Calculated properties

## MnAu2Sn [Fm-3m], +1.5% uniaxial strain along [111]
MS2 results
volume: 18.1 Å³ per atom